Simulation summary

We ran hybrid DFT (HSE06) on Li2PbF6 (P-31m) and found that its calculated band gap is 5.39 eV.
We ran DFT (r2SCAN) on MnCoGa (P-3m1) (no spin) and found that its calculated band gap is 0.00 eV.
We ran DFT (r2SCAN) on BaZnO2 (P3121) and found that its calculated band gap is 2.86 eV.
When Pd2P2O7 (C2/c) is calculated with hybrid DFT (HSE06), the calculated band gap is 2.87 eV.